First-principles data

When the mean line of the regular C atoms inside the 4H-SiC in a stack of SiO2 on (1-100) 4H-SiC is calculated with PBEsol on HSE06 geometries (remark: one small model of the interface), the standard deviation of per-atom C 1s shifts in the initial-state approximation is 0.06 eV.